Simulation summary

Within MACE-MPA-0 (machine-learned potential), a neutral Sr monovacancy (10-fold site) in Sr₂B₂S₅ (space group No. 1) (36-atom supercell, elemental reference states) is found to have a defect formation enthalpy ΔH_f of 5.1 eV.
A (100) slab of Hg₃ZnSe₄ (space group No. 121) (film 15.0 angstroms in thickness) was studied in GAM, where its E_vac − E_VBM equals 5.8 eV.
Within DFT (r2SCAN), Ca2Pd4Ga3Sn (space group P-4m2) is found to have an electronic DOS in a window of about ±0.4 eV centered on the Fermi energy of 0.451 states/eV per atom.
A (100) slab of NbNiSi₂ (space group No. 129) (film 3.5 angstroms in thickness) was studied in HISS (remark: doubtful), where its vacuum work function equals 4.7 eV.
S at the O position (3-fold site) in MgNi₄O₈ (space group No. 166) (1 out of 16) was studied in hybrid DFT (HSE06) (remark: not the ground state; doubtful: it includes the strain energy of another functional's geometry), where its ΔE_sub equals 1.0 eV.
Within DFT (r2SCAN), a neutral Cs-on-K antisite in Cs₂K₂HgAs₂ (space group No. 166) (28-atom supercell) is found to have a computed maximum bandgap in the neighbourhood of the Fermi energy of 0.954 eV and a computed energy separation between the highest filled and lowest empty states of 0.954 eV.
Nb₃S (space group No. 5) was studied in r²SCAN+SOC, where its electronic DOS in a window of about ±0.4 eV centered on the Fermi energy equals 0.581 states/eV per atom.
In substituting for Sn in Y2ZnSn (space group P-1) (1 in 8) was studied in hybrid DFT (HSE06), where its electronic DOS in a window of about ±0.4 eV centered on the Fermi energy equals 0.700 states/eV per atom.
Within r²SCAN0, Ga at the Si position in V₂Si₂O₇ (space group No. 12) (1 out of 6) (remark: doubtful) is found to have a computed maximum bandgap in the neighbourhood of the Fermi energy of 1.810 eV.
Within DFT (PBEsol), Mg₄LaIr₂ (space group No. 136) is found to have a V/N of 20 Å3/atom.
Ta at the Y position (site 1 of 2) in YSi₃ (space group No. 139) (1 out of 8) was studied in hybrid DFT (HSE06), where its electronic DOS in a window of about ±0.4 eV centered on the Fermi energy equals 0.320 states/eV per atom.
Within HISS, Pb₅Se₂Te₃ (space group No. 139) is found to have a computed band gap of 1.0 eV.
Within DFT (PBEsol), Sr₂MgRhO₆ (space group No. 148) (remark: not the ground state) is found to have an electronic DOS in a window of about ±0.4 eV centered on the Fermi energy of 0.502 states/eV per atom, a near-E_F spin polarization of -2.93 % and a maximum site-projected spin moment of 0.920 Bohr magnetons.
IrNiRu₂Cu₂ (space group No. 12) was studied in DFT (LDA) (remark: doubtful: it includes the strain energy of another functional's geometry), where its ΔH_f equals 0.2 eV/atom.
A (110) slab of RuNi₃Al₄ (space group No. 123) (film 4.2 angstroms in thickness) was studied in PET-OMat-S (machine-learned potential), where its specific surface energy equals 1.8 J/m^2.
Within hybrid DFT (HSE06), a (112̄0) slab of Cd₂In₂O₅ (space group No. 160) (film 3.5 angstroms in thickness) is found to have a mean nearest-neighbor separation of 2.078 Å, a slab thickness between the outermost nuclei of 2.284 Å and a separation of the closest pair of atoms of 2.051 Å.